{"formula": "a-InGaZnO4", "case": "O atom (bonded to 1 In and 2 Ga; 3.51 Å from the defect) at an O vacancy holding one H (charge +1; as H on metal; the missing O was bonded to 1 In, 1 Ga and 2 Zn; nearest metals Ga at 1.9 Å, In at 2.3 Å, Zn at 2.6 Å, Zn at 3.1 Å and In at 3.6 Å)", "xc": "HSE06 on r²SCAN geometries", "remark": "such values missed their lab check; a learned potential made the glass; includes a lasting rearrangement of the glass", "¹⁷O NMR quadrupolar coupling parameter C_Q [MHz]": 3.53}